Computed values

- aqueous oxidation of the Si-Si bond of Si(SiH3)(PH2)(OH)-SiH3 (a cluster model of silicon with phosphorus) by HO2⁻, 3 further explicit waters, etchant at 1 mol/L, multistep oxidation: PBE0-D3(BJ)/SMD//B3LYP-D4 (remark: this method missed its lab check; the change with temperature is unreliable) common logarithm of the transition-state theory (TST) rate per bond per second in 1 molar etchant at 80 °C 6.2
- gaseous TaCl4(SMe): PBE0-D3(BJ) electric dipole moment 2.14 D, HOMO level -7.93 eV, theoretical energy difference between the LUMO and the HOMO 4.43 eV, ZPE 117.4 kJ/mol, absolute entropy at 298 K (standard state) 453 J/(mol K), harmonic ν̃ of the most intense IR band 368 1/cm
- hydrogen-terminated GaN(000-1) surface, neutral O atom on N's site, H on three top atoms in four, 1.05 nm² cell: r2SCAN+rVV10 (remark: the polar slab has an unscreened field) mean length of the O atom's bonds to the host (in the top atomic layer (a covered site)) 2.07 Å, average bond length between O in the third atomic layer and its host neighbors 2.03 angstrom, mean length of the O atom's bonds to the host (in the fifth atomic layer) 2.03 Å
- the reaction Ru(C6H6)(chd)* → Ru(cyclo[CCHCHCHCHCH])(chd)* + H* on Ru(0001) precovered with 5.0 O per nm², 1.59 nm² cell, chd: 1,3-cyclohexadiene: harmonic transition-state theory on rev-vdW-DF2 (remark: this method missed its lab check on clean surfaces' barriers; may be too fast, as any rise to the separated fragments isn't counted) decadic logarithm of the forward rate coefficient in s⁻¹ at 200 °C 8.4, decadic logarithm of the forward rate coefficient in s⁻¹ at 300 °C 9.2, decadic logarithm of the forward rate coefficient in s⁻¹ at 400 °C 9.8
- NiAl (nickel monoaluminide) (Pm-3m), ledge along [010] on the (100) surface terminated by the Al layer, unreconstructed, one layer high, from the vicinal (401) surface with terraces 11.4 Å wide, lowest-energy edge termination in PBEsol at midway chemical potentials, whose least coordinated atom is Al with 8 neighbours, with 0.5 fewer Al atoms per period than the crystal and its terraces would have, for the Ni atom with 10 neighbours within 2.98 Å: DFT-PBEsol displacement Δz from the ideal bulk site along the outward normal of the vicinal surface -0.12 angstrom, mean bond strain with respect to the bulk crystal -2.6 %, occupied d-band center relative to the Fermi level -2.14 eV
- splitting of AlH(N(CH3)3)* into AlH* and N(CH3)3* on the Al/Sc termination of Al3Sc(111): RPBE//rev-vdW-DF2 activation energy from the adsorbed reactant 0.40 eV
- dissociation of adsorbed CH2 into adsorbed CH and H on Ni(111): harmonic transition-state theory on rev-vdW-DF2 (remark: this method missed its lab check on barriers) decadic logarithm of the forward rate coefficient in s⁻¹ at 200 °C 10.8, decadic logarithm of the forward rate coefficient in s⁻¹ at 300 °C 11.2, decadic logarithm of the forward rate coefficient in s⁻¹ at 400 °C 11.5, log10 of the backward rate constant in site⁻¹ s⁻¹ at 300 °C and unit coverages 7.7
- AlN (aluminum nitride), Al-site Hf (Hf_Al), in its lowest form at each charge: DD-r2SCAN (remark: the spin is unsure; not checked against measurements) defect relaxation volume in charge state -1 at E_F = E_VBM 11.2 Å^3, defect relaxation volume in charge state -1 at E_F = E_CBM 4.2 Å^3, formation energy shift per percent of tensile biaxial (001) strain, q = -1, at E_F = E_V -410 meV/%, strain sensitivity of the defect formation energy under [100] uniaxial tensile stress, signed minimum over orientations (q = -1, Fermi level at VBM) -146 meV/%, max. dE_f/dε over orientations (uniaxial stress ∥ [100], tensile ε > 0, q = -1, E_F = E_VBM) -146 meV/%
- dissociation of adsorbed SiH2I2 into adsorbed SiH2I and an adsorbed I atom on Si-terminated PtSi(011) (axes b < a < c): harmonic transition-state theory on r2SCAN+rVV10//rev-vdW-DF2 (remark: the same calculation in rev-vdW-DF2 missed its lab check on barriers) decadic logarithm of the forward rate coefficient in s⁻¹ at 200 °C 12.0, decadic logarithm of the forward rate coefficient in s⁻¹ at 300 °C 12.1, decadic logarithm of the forward rate coefficient in s⁻¹ at 400 °C 12.2, log10 of the backward rate constant in site⁻¹ s⁻¹ at 300 °C and unit coverages -3.0, log10 of the reactive sticking probability at 300 °C -0.1
- reaction Ti(CH3CH(CH3)O)2* + H* → Ti(CH3CH(CH3)O)* + CH3CH(CH3)OH* on Al-terminated Al3Ti(110): rev-vdW-DF2 (remark: this method puts whole depositions too far uphill) surface reaction energy ΔE, each adsorbate in its own cell 1.64 eV
- β-Si3N4(0001) with NH2 and NH coverages of 6.0 and 6.0 nm⁻², band of the N-H stretch of weakly hydrogen-bonded NH bonded to two Si (mixed with the N-H stretch of hydrogen-bonded NH bonded to two Si; one mode per cell) at the reacting site after the step Mo(CO)6 → Mo(CO)5* + CO, 1.5 nm² cell: DFT-PBEsol (remark: not checked against measurements; the product may have lower forms) out-of-plane IR intensity per cell 6.6 km/mol
- aqueous-phase Si–F bond scission by water, assisted by HF, in a Si(OSiH3)2(OH)–F cluster representing fluorinated SiO2, 3 further explicit waters, etchant at 1 mol/L, an alternative to the lowest path found, associative path: ωB97M-V/SMD//B3LYP-D4 (remark: this method missed its lab check) free energy of activation ΔG_act (25 °C, max. rise from reactants or any prior minimum) 81.8 kJ/mol
- thermal ALD of WSi2 on Si-terminated tetragonal WSi2(112) from WO2Cl2, then SiH2I2, doses: 10 Pa for 2 s then 100 Pa for 10 s, with 5 s purges: a mean-field microkinetic model on r2SCAN+rVV10//rev-vdW-DF2 (worse than guessing on published processes) (remark: this model missed its lab check; some by-products' volatility is assumed; saturation is unsure, as dense layers rebuild the surface; no growth of WSi2, with solid SiO2 favoured; that may be false, as this functional puts deposition too far uphill; not yet steady) net Si GPC at 200 °C 0.00 atoms/nm², net W GPC at 200 °C 0.00 atoms/nm², net Si GPC at 300 °C 0.032 atoms/nm², net W GPC at 300 °C 0.00 atoms/nm², net Si GPC at 400 °C 0.00 atoms/nm², net W GPC at 400 °C 0.00 atoms/nm²
- non-polar orthorhombic (Pbcn) HfO2 with uncompensated vacancies on 3.12% of the O sites, clamped to the polar phase's (001) plane at 0% biaxial strain, in its own lowest orientation, Hf32O62 cell: HSE06 on r2SCAN+rVV10 geometries (remark: not checked against measurements) highest occupied state relative to that of the polar Pca2_1 film (anion alignment) 0.16 eV, conduction band minimum relative to that of the polar Pca21 film (aligned at the anions) -0.05 eV
- Ga interstitial in a-Si3N4, Fermi level at mid-gap: HSE06 on r2SCAN geometries (remark: not checked against measurements; a learned potential made the glass; the guest binds to a flaw of the glass in some cells) q of the most stable charge state 1 e
- an isolated pair of neutral Ne and Au atoms, lowest electronic state found, head-on collision, by centre-of-mass energy: scalar-relativistic MP2 (remark: not checked against measurements) internuclear separation at closest approach for E = 1000 eV 0.528 angstrom, internuclear separation at closest approach for E = 3000 eV 0.3611 angstrom
- added Cu atom in a-SiCN:H (H content 39 at.%), charge +1, mean over cells: DFT (r2SCAN) (remark: the glass is a bond-switching model) Bader charge of copper (Cu) at the beginning of the diffusion hop 0.49 e, initial-state total magnetic moment for migration 0 μB, nearest-neighbor distance of Cu in the initial state of migration 1.67 angstrom, strain energy of the glass in the initial state of migration 1.21 eV
- amorphous multicomponent oxide with In, Ga and Zn cations in a mole ratio of 1:1:4, Zn atom (bonded to 4 O at 1.93 to 2.00 Å), defect-free, quenched sample 1: HSE06 on r2SCAN geometries (remark: such values missed their lab check; a learned potential made the glass) ⁶⁷Zn quadrupole coupling C_Q (eQV_zz/h) 14.5 MHz
- CH3 overlayer on Mo(111), 1.2 nm² cell: RPBE//rev-vdW-DF2 (remark: at best metastable in rev-vdW-DF2) E_ads per adsorbate at 11.6 nm⁻² (average, negative = bound) -1.15 eV
- unsupported 8-cation-layer (011) slab cleaved from ferroelectric o-HfO2 (Pca21), polar axis c, at +1.5% biaxial strain, bare: HSE06 on r2SCAN+rVV10 geometries (remark: not checked against measurements; includes the effect of the field from its faces' net charge; it may have no barrier to the lower form; only metastable) (E_slab − N·E_bulk)/(2A), with E_bulk at the same strain as the slab 1.658 J/m², E − E_bulk(monoclinic P21/c, unstrained) 582.6 meV per cation
- an extra Rh atom in amorphous WN, relaxed from the largest voids, mean over sites: DFT (r2SCAN) (remark: not checked against measurements; a learned potential made the glass; the glass settled further at some sites) solution energy referenced to bulk Rh 0.57 eV
- Si(100)-(2×1), with one OH and one H on each dimer, and every OH on the same side of the row, C atom (in C4H8O; bonded to H, O and C, and to Si of the surface) of reacted butanal (inserted into a surface Si-Si bond), coverage 0.85 per nm²: PBEsol ΔSCF on r2SCAN+rVV10 geometries (remark: not checked against measurements; other products may be lower) core-level C 1s binding-energy shift (relative to C bonded to H, O and C in gaseous butanal) -3.57 eV
- TiN(111), with a full layer of O in the places of the next N, and H on one O in three, N atom (in C6H20N3Sn, which has no bond to the surface; bonded to 2 C and Sn) of reacted Sn(NMe2)4 (split into C6H20N3Sn (with H2 from the slab, with no bond to the surface) and C2H7N (with H from the slab, with no bond to the surface)), coverage 1.08 per nm²: r2SCAN+rVV10 (remark: an idealized termination; other products may be lower) shortest N–C bond 1.44 angstrom, max. N-C bond distance 1.45 angstrom, d(N–Sn) 2.08 angstrom, z − z(top heavy atom of the adsorbate-free surface) 4.9 angstrom
- gas-phase dissociative ionization e⁻ + HfCp2(OH) → HfCp2 + OH⁺ + 2 e⁻: B2GP-PLYP-D3(BJ)//ωB97X-D3(BJ) (remark: not checked against measurements; a ground state's spin is unsure) 0 K thermochemical threshold energy 18.49 eV